Simulation summary

Q: What does GGA-PBEsol give for the (0001) surface of Ti2VMo2 (space group R-3m)?
A: The electron work function is 3.6 eV.

Q: What does r²SCAN give for In2Hf5N3 (space group R-3m)?
A: The computed energy band gap is 0.0 eV.

Task: estimate the r²SCAN result for RbNbSBr4 (space group P4/n).
Answer: ρ 3.43 g cm⁻³, signed distance to the hull of all other phases (positive above) 58 meV/atom and cohesive energy 3.50 eV atom⁻¹

Q: What does r²SCAN give for Hf2Fe3Si (space group P63/mmc)?
A: The average volume per atom is 14 Å^3/atom.

Task: estimate the r²SCAN result for an isolated Mo solute atom in Ti6C5 (space group C2/m).
Answer: solution energy of Mo 0.07 eV, enthalpy of solution of Mo at saturation 0.07 eV and Mo solute misfit volume ΔV -0.4 Å^3

Task: estimate the r²SCAN result for a (105)-oriented TaVW surface (space group I4mm).
Answer: E_surf 3.0 J/m^2

Q: What does r²SCAN give for tetragonal Cu2CdGeSe4?
A: The ρ is 5.65 g cm⁻³, the signed distance to the hull of all other phases (positive above) is 3 meV/atom and the cohesive energy is 3.27 eV atom⁻¹.
Experiment gives it a density of 5.45 g/cm³ (α, stannite type).

Q: What does r²SCAN give for a (100)-oriented Ti3Cu3O surface (space group Fd-3m)?
A: The E_surf is 2.1 J/m^2.